hexagonal wurtzite AlN, (0001) film, biaxial in-plane strain of -1%; G0W0@r2SCAN on r2SCAN+rVV10 geometries (remark: the same calculation in HSE06 missed its lab check); calculated E_g: 6.65 eV
amorphous HfO2 on amorphous In2O3, O atom (bonded to 1 H at 0.97 Å and 2 In at 2.17 to 2.18 Å; bonded to the added H; 5.6 Å into the amorphous In2O3 from the interface) at an O vacancy with added 2 H (charge +4; 2.1 Å into the amorphous In2O3 from the interface) in a stack; PBEsol ΔSCF on HSE06 geometries (remark: atoms' shifts narrowly missed their lab check; one small model of the interface; the passivant doesn't stay bonded at the defect); E_B(O 1s, with defect) − E_B(O 1s, same atom without defect): 2.71 eV; initial-state contribution to the O 1s core-level shift relative to the same atom without the defect: 1.94 eV; O 1s chemical shift due to final-state effects, relative to the same atom in the defect-free system: 0.77 eV